Simulation summary

Within PBEsol on r2SCAN+rVV10 geometries, a free-standing (100) film of 6 cation layers cut from polar orthorhombic (Pca21) Hf0.5Zr0.5O2 (polar axis c, Hf and Zr in alternate planes, with 2 H2O taken up on each face per 26 Å² cell) (remark: the same calculation in r2SCAN+rVV10 missed its lab check) is found to have a γ_surf (mean of both faces, relative to the crystal and free H2O at 0 K) of -0.14 J/m^2 and an energy of adsorption on the initially bare film, per H2O (negative when energetically favoured) of -1.339 eV. Within one-shot HSE06 on r2SCAN+rVV10 orbitals and geometries, a free-standing (111) slab of polar orthorhombic (Pca21) ZrO2 with 4 cation layers (P ∥ c, 4 H2O(ads) per face and 1 H⁺ transferred (+ face → − face) per 46 Å² cell) (remark: not checked against measurements) is found to have a γ_surf (mean of both faces, relative to the crystal and free H2O at 0 K) of -0.18 J/m^2, an excess energy over the bulk monoclinic (P21/c) polymorph and free H2O molecules at 0 K of -1.9 meV per cation, a bulk energy difference ΔE, parent phase minus monoclinic (P21/c) phase of 62.4 meV per cation and a H2O adsorption energy per cell relative to the bare film (negative = favorable) of -7.991 eV. a free-standing (100) film of 6 cation layers cut from monoclinic (P21/c) HfO2 (with 1 HF taken up on each face per 27 Å² cell) was studied in r2SCAN on r2SCAN+rVV10 geometries (remark: not checked against measurements), where its γ_surf (mean of both faces, relative to the crystal and free HF at 0 K) equals 0.53 J/m^2, its excess energy over the bulk monoclinic (P21/c) polymorph and free HF molecules at 0 K equals 148.7 meV per cation and its energy of adsorption on the initially bare film, per HF (negative when energetically favoured) equals -2.444 eV.